First-principles data

CdHg4ZnS6 [Cm] by r2SCAN meta-GGA → hole conductivity effective mass (directional harmonic mean) 0.159 m0
K2PdCd2Cl8 [C2/m] by DFT (PBEsol) (remark: doubtful) → hole conductivity effective mass (directional harmonic mean) 2.620 m0
Cd6MgZnS8 [Pm] by BLYP → hole conductivity effective mass (directional harmonic mean) 0.390 m0
Ca2HfThBr12 [Pmm2] by rVV10 → hole conductivity effective mass (directional harmonic mean) 0.999 m0, Hill-averaged shear modulus G_H 11.78 GPa, E_Hill 30.80 GPa, highest Gamma-point phonon wavenumber of the calculated cell 217.9 cm-1, formation energy referenced to the Pmma phases of CaThBr6 and CaHfBr6 13.96 meV per atom, Voigt-Reuss-Hill Poisson ratio ν_VRH 0.308
Bi2AlGaO6 [Pcc2] by DFT (PBEsol) → hole conductivity effective mass (directional harmonic mean) 1.265 m0, formation energy referenced to the Pcca phases of BiGaO3 and BiAlO3 2.400 meV per atom
RbSc5Se8 [C2/m] by SOGGA → hole conductivity effective mass (directional harmonic mean) 0.326 m0
Zn4SSeTe2 [I-42m] by TASK → hole conductivity effective mass (directional harmonic mean) 0.319 m0
CsNaHgTe2 [I-4m2] by r2SCAN meta-GGA → hole conductivity effective mass (directional harmonic mean) 0.297 m0
BaMo2F8 [Immm] by r2SCAN meta-GGA (remark: not the ground state; doubtful) → hole conductivity effective mass (directional harmonic mean) 2.768 m0
CaAl2Te4 [P4/nbm] by r2SCAN+D4 → hole conductivity effective mass (directional harmonic mean) 0.503 m0
CsTlCu2Cl4 [I222] by vdW-DF2 → hole conductivity effective mass (directional harmonic mean) 2.207 m0
CdZn4Se3Te2 [Imm2] by vdW-DF-C09 (remark: doubtful) → hole conductivity effective mass (directional harmonic mean) 0.213 m0
RbNa2TaSe4 [I-42m] by BEEF-vdW → hole conductivity effective mass (directional harmonic mean) 1.171 m0
GaAlSe3 [C2/m], nanosheet, thickness 1 layer by GAM → hole conductivity effective mass (directional harmonic mean) 3.026 m0
LiScI4 [C2/m], nanosheet, 4 monolayers by MS2 → hole conductivity effective mass (directional harmonic mean) 0.722 m0
MgCdSn2O6 [R3] by DFT (PBEsol) → hole conductivity effective mass (directional harmonic mean) 2.127 m0, Hill-averaged shear modulus G_H 61.05 GPa, E_Hill 160.6 GPa, highest Gamma-point phonon wavenumber of the calculated cell 609.6 cm-1, formation energy referenced to the R-3 phases of CdSnO3 and MgSnO3 6.114 meV per atom, Voigt-Reuss-Hill Poisson ratio ν_VRH 0.315
CsRbH2Br2Cl2 [C2] by DFT (PBEsol) (remark: doubtful) → hole conductivity effective mass (directional harmonic mean) 1.349 m0
La2PbI2 [P-3m1], nanosheet, thickness 1 layer by r2SCAN+rVV10 → hole conductivity effective mass (directional harmonic mean) 0.540 m0
Hf2ZrSn2S10 [Cm] by r2SCAN+rVV10 → hole conductivity effective mass (directional harmonic mean) 0.826 m0
Ba2CP2Br2 [C2/m] by r2SCAN meta-GGA (remark: doubtful) → hole conductivity effective mass (directional harmonic mean) 0.922 m0
YAlNb2O8 [C2] by DFT (PBEsol) (remark: doubtful) → hole conductivity effective mass (directional harmonic mean) 2.380 m0
CaSnZnCdO4 [Pm] by DFT-LDA → hole conductivity effective mass (directional harmonic mean) 1.198 m0
ordered AlAs0.2Sb0.8 [Imm2] by r2SCAN+rVV10 → hole conductivity effective mass (directional harmonic mean) 0.310 m0
KNa2Au3P2 [R-3m] by vdW-DF-cx → hole conductivity effective mass (directional harmonic mean) 0.208 m0